{"compound": "ordered Hf0.5Ti0.5Zn", "space_group": "Fm-3m, cubic", "method": "r²SCAN", "theoretical energy band gap [eV]": 0.0}
{"compound": "Ga2 Mg2 Se5", "space_group": "P-3m1, trigonal", "method": "HSEsol", "theoretical energy band gap [eV]": 1.3}
{"compound": "In1 La2 N1 Sc1", "space_group": "P4/mmm, tetragonal", "method": "HISS", "theoretical energy band gap [eV]": 0.0}
{"compound": "Ba2 Cu1 Ir1", "space_group": "R3m, rhombohedral", "system": "0.5 GPa", "method": "r²SCAN", "theoretical energy band gap [eV]": 0.0}
{"compound": "As1 B2 P1", "space_group": "Pmc21, orthorhombic", "method": "r²SCANh", "theoretical energy band gap [eV]": 1.5}
{"compound": "Pb6S3SeTe2", "space_group": "C2/m", "method": "WC", "theoretical energy band gap [eV]": 0.5}
{"compound": "As2 Bi4 S1 Se3", "space_group": "Cm, monoclinic", "method": "PBEsol0", "theoretical energy band gap [eV]": 1.1}
{"compound": "S1 Se5 W3", "space_group": "P3m1, trigonal", "method": "rev-vdW-DF2", "theoretical energy band gap [eV]": 0.0}
{"compound": "Au2 In3 Sc2 Zn1", "space_group": "P-4m2, tetragonal", "system": "at the lattice parameters of Mg3Sc2Au2Zn", "method": "r²SCAN", "theoretical energy band gap [eV]": 0.0}
{"compound": "Cu4 Si2 Y1", "space_group": "I4/mmm, tetragonal", "method": "WC", "theoretical energy band gap [eV]": 0.0}
{"compound": "Cd2 Cs2 S1 Se2", "space_group": "C2/m, monoclinic", "system": "biaxially strained by +1% in the (100) plane", "method": "RS-DDH", "theoretical energy band gap [eV]": 2.9}
{"compound": "As1 Cu1 Na2 S4", "space_group": "I-42m, tetragonal", "method": "r²SCAN", "theoretical energy band gap [eV]": 1.0}